First-principles data

crystal & system & method & remark & mean length of the stretching bonds [Å] \\
\hline
amorphous Al$_{2}$O$_{3}$ surface with 7.2 OH groups per nm² & band of the antisymmetric Al-O stretch of O bonded to three Al and Hf (mixed with the motion of the slab's own bonds; one mode per cell) at the reacting site after the step O-H* + HfCl4 → O-HfCl3* + HCl, cell covering 1.1 square nanometres & rev-vdW-DF2 & one small patch, and a learned potential made the glass; other bonds also changed, which the equation doesn't show; the product may have lower forms & 1.867 \\
hydroxylated (101) face of α-cristobalite SiO$_{2}$ with 4.9 OH nm⁻² present as single silanols & band of the antisymmetric C-H stretch of CH3 bonded to Si (6 modes per cell) at the reacting site before the step O-SiMe3* + ZrCl4 → O-ZrCl3* + SiMe3Cl (earlier: SiMe3(NMe2) binds at O-H and loses NMe2 as HNMe2), cell covering 1.6 square nanometres & rev-vdW-DF2 & - & 1.103 \\